r2SCAN+rVV10 predicts that a vacancy of Sn in free-standing monolayer SnS (puckered) has a preferred charge state when the Fermi level lies at the middle of the band gap of -2 e.
harmonic transition-state theory on optB88-vdW//rev-vdW-DF2 predicts that dissociation of adsorbed CH3CCH into CH3CC* and H* on Al-terminated θ-CuAl2(001) (remark: the same calculation in rev-vdW-DF2 missed its lab check on barriers; the surface itself rearranges) has a log10 of the backward rate constant in site⁻¹ s⁻¹ at 300 °C and unit coverages of 7.5.
r2SCAN+rVV10 on rev-vdW-DF2 geometries gives an ordered monolayer of the phosphonic acid C6H7O3P (R-PO(OH)2 → RPO3H* + ½ H2, R = phenyl) on clean Ta(110) (4.35 molecules per nm², 2 per cell) (remark: not checked against measurements) an average reaction energy per adsorbate (uncoated surface and gas as reference, negative = favourable) of -3.55 eV and a work function of the surface without the monolayer of 5.00 eV.
r2SCAN meta-GGA predicts that an O atom (bonded to 2 In and 2 Zn; to 2 In and 1 Zn without the defect; 2.46 Å from the defect) at interstitial H (charge -1; as H on metal; nearest metals Zn at 1.8 Å, In at 1.9 Å, Zn at 2.5 Å, In at 3.4 Å and Zn at 3.5 Å) in amorphous InGaZnO4 (cooled at 3 K/ps) (remark: not checked against measurements; a learned potential made the glass; usually not the lowest form at this charge; includes a lasting rearrangement of the glass; without the cell's charged background, about 0.2 eV higher per unit of positive charge; with the core hole its sign may differ) has an initial-state O 1s core-level binding energy shift relative to the O average in the defect-free film of -0.14 eV and an initial-state O 1s core-level shift (CLS) from the same atom's binding energy in the pristine structure of 0.10 eV.
DFT (PBEsol) predicts that the Ruddlesden-Popper phase Sr2ZrO4 (stress-free, space group P42/ncm, the ideal Ruddlesden-Popper cell's axes a ≤ b) (remark: the same calculation in r2SCAN+rVV10 missed its lab check) has a soft-mode wavenumber along a of 136 cm⁻¹, a soft TO mode frequency for E ∥ b of 136 cm⁻¹, a soft-mode frequency ωs in the c direction of 168 cm⁻¹, a ratio of the soft-mode dielectric strength to the ionic permittivity along a of 0.25, a soft-mode dielectric strength normalised to the sum over all polar phonons (E ∥ b) of 0.25 and a soft-mode fraction of the ionic dielectric tensor component ε_ion,cc of 0.33.
r2SCAN meta-GGA gives NiAl in No. 221 (in biaxial tension in (110), equal strains in the plane, free along its normal) an out-of-plane strain at 0.8% biaxial strain of -0.5 %, an out-of-plane strain at 2% biaxial strain of -1.3 %, an out-of-plane strain at 4% biaxial strain of -2.6 %, an out-of-plane strain at 6% biaxial strain of -3.9 %, an out-of-plane strain at 8% biaxial strain of -5.4 % and an out-of-plane strain at 10% biaxial strain of -7.0 %.
transition-state theory on HSE06-D3(BJ)//r2SCAN+rVV10 gives the reaction [C4H12NSi]* + Ru(tmm)(CO)3 → [C4H12NSi]Ru(tmm)(CO)2* + CO (Ru(tmm)(CO)3 = tricarbonyl(trimethylenemethane)ruthenium) at a full inhibitor layer of bis(dimethylamino)dimethylsilane (bound by SiMe2(NMe2)2 + H* → SiC4H12N* + C2H7N; 0.7 per nm²) on model SiOCH: methylated a-SiO2, 2.8 Si-CH3 nm⁻², 1.4 OH nm⁻² (1.45 nm² cell, gas at 10 Pa) (remark: not checked against measurements; an unconfirmed saddle; one patch of a glass that a learned potential made; the slab may have a lower form; with estimated vibrations) an Arrhenius parameter Ea for the rate constant from the adsorbed state at 250 °C of 2.06 eV, a log10 of the surface reaction rate constant relative to the adsorbed state, k in s⁻¹, T = 250 °C of -6.8, a common logarithm of the rate coefficient for the reverse process (per second) at 250 °C of 4.3 and a log10 of the reactive sticking coefficient at 250 °C of -19.0.
r2SCAN+rVV10 gives the etch step (*C)3SiH + HCl(g) → (*C)3SiCl + H2(g) (HCl replacing H) on 4H-SiC(0001), with one H on each top Si atom (0.98 nm² cell) (remark: this method missed its lab check on barriers; on the hexagonally stacked one of this polytype's two terraces) a barrier height ΔE‡ above the adsorbed pre-reaction complex of 1.70 eV, an E(TS) − E(separated reactants) of 1.58 eV, a reverse barrier from the adsorbed products of 2.59 eV and an overall barrier height (greatest energy of any state above any preceding one, desorption steps included) of 1.70 eV.